DFT results

According to PBEsol, tetragonal In2Ga2AsSb3 [P-4m2] has a formation energy from the elements of -0.11 eV/atom.
At the optB88-vdW level, cubic Ti-Ru-Ni-Al compound TiRuNiAl [F-43m] shows a V/N of 13.5 Å³/atom.
According to r2SCAN+SOC, trigonal francium gold sulfide (FrAu3S2) [P-3m1] has a CBM effective mass of 0.36 m_e.
According to PBEsol, cubic tantalum gallium fluoride (TaGaF6) [Fm-3m] (remark: without LO-TO splitting) has a highest optical phonon frequency at Γ of 679 cm⁻¹.
At the HSE06 level, Cu2ZnGeSeS3 [Cm] shows a V/N of 19.6 Å³/atom.
According to vdW-DF-C09, orthorhombic Rb-Li-Bi compound Rb2LiBi [Cmcm] (under biaxial strain of -2% in the (001) plane) has a V/N of 38.8 Å³/atom.
At the r2SCAN level, TiIrPt2 [P4/mmm] shows a V/N of 14.7 Å³/atom.
At the optPBE-vdW level, monoclinic BiSbS2O6F2 [Pm] shows a formation energy from the elements of -1.59 eV/atom.